With r2SCAN with a full core hole, we obtain for the O atom (of those within 4 Å) whose 1s level changes most at an O vacancy (charge 0) in amorphous In-Ga-Zn oxide (In:Ga:Zn = 3:1:2) (remark: such values missed their lab check; a learned potential made the glass; some sites may ionize in a larger cell; some sites include a lasting rearrangement of the glass) a 24-site average of the O K-edge NEXAFS centroid shift with respect to the same atom in the defect-free cell of -0.04 eV, a shift in the center of gravity of the O K-edge absorption spectrum relative to the same atom in the defect-free structure, lowest value among 24 sites of -0.43 eV, an O K-edge absorption centroid shift relative to the same atom without the defect, maximum over 24 sites of 0.33 eV, a 1σ scatter of the O K-edge XAS center-of-gravity shift over 24 sites of 0.21 eV, a site-averaged oxygen K-edge X-ray absorption centroid shift (5 sites bonded to 3 indium and 1 zinc atoms, each referenced to the same atom without the defect) of 0.06 eV and a per-atom defect-induced shift of the O K-edge centroid, averaged over the 5 O sites coordinated by 1 In, 1 Ga and 2 Zn of -0.09 eV.
With r2SCAN with half a core hole, we obtain for a hydroxyl's O at interstitial H (charge +1) in amorphous oxide of In and Zn in the atomic ratio 1:3 (remark: such values missed their lab check; a learned potential made the glass; some sites include a lasting rearrangement of the glass) a site-averaged oxygen K-edge X-ray absorption centroid shift (8 sites bonded to 1 indium and 2 zinc atoms, each referenced to the same atom without the defect) of 1.32 eV and a shift of the O K-edge absorption centroid relative to the same atom without the defect, mean over the 12 sites bonded to 3 Zn of 1.35 eV.
With r2SCAN with half a core hole, we obtain for the O atom (of those within 4 Å) whose 1s level changes most at an O vacancy (charge 0) in low-density amorphous InGaZnO4 (5.24 g/cm³) (remark: such values missed their lab check; a learned potential made the glass; some sites aren't minima in HSE06; some sites include a lasting rearrangement of the glass) a 33-site average of the O K-edge NEXAFS centroid shift with respect to the same atom in the defect-free cell of -0.02 eV, a shift in the center of gravity of the O K-edge absorption spectrum relative to the same atom in the defect-free structure, lowest value among 33 sites of -0.40 eV, an O K-edge absorption centroid shift relative to the same atom without the defect, maximum over 33 sites of 0.61 eV, a 1σ scatter of the O K-edge XAS center-of-gravity shift over 33 sites of 0.25 eV, a site-averaged oxygen K-edge X-ray absorption centroid shift (4 sites bonded to 1 gallium and 2 zinc atoms, each referenced to the same atom without the defect) of 0.02 eV and a site-averaged oxygen K-edge X-ray absorption centroid shift (3 sites bonded to 1 gallium and 3 zinc atoms, each referenced to the same atom without the defect) of -0.10 eV.
Calculations on a hydroxyl's O at interstitial H (charge +1) in amorphous oxide of In and Zn in the atomic ratio 1:5 with r2SCAN with a full core hole (remark: such values missed their lab check; a learned potential made the glass; some sites include a lasting rearrangement of the glass) yield a 27-site average of the O K-edge NEXAFS centroid shift with respect to the same atom in the defect-free cell of 1.04 eV, a shift in the center of gravity of the O K-edge absorption spectrum relative to the same atom in the defect-free structure, lowest value among 27 sites of 0.57 eV, an O K-edge absorption centroid shift relative to the same atom without the defect, maximum over 27 sites of 1.43 eV, a 1σ scatter of the O K-edge XAS center-of-gravity shift over 27 sites of 0.23 eV, a site-averaged oxygen K-edge X-ray absorption centroid shift (6 sites bonded to 1 indium and 2 zinc atoms, each referenced to the same atom without the defect) of 1.12 eV and a shift of the O K-edge absorption centroid relative to the same atom without the defect, mean over the 19 sites bonded to 3 Zn of 1.00 eV.
Calculations on a hydroxyl's O at interstitial H (charge +1) in amorphous oxide of Ga and Zn in the atomic ratio 1:2 with r2SCAN with a full core hole (remark: such values missed their lab check; a learned potential made the glass; most sites include a lasting rearrangement of the glass) yield a 27-site average of the O K-edge NEXAFS centroid shift with respect to the same atom in the defect-free cell of 0.83 eV, a shift in the center of gravity of the O K-edge absorption spectrum relative to the same atom in the defect-free structure, lowest value among 27 sites of 0.29 eV, an O K-edge absorption centroid shift relative to the same atom without the defect, maximum over 27 sites of 1.20 eV, a 1σ scatter of the O K-edge XAS center-of-gravity shift over 27 sites of 0.22 eV, a site-averaged oxygen K-edge X-ray absorption centroid shift (7 sites bonded to 1 gallium and 1 zinc atoms, each referenced to the same atom without the defect) of 0.86 eV and a site-averaged oxygen K-edge X-ray absorption centroid shift (6 sites bonded to 1 gallium and 2 zinc atoms, each referenced to the same atom without the defect) of 0.84 eV.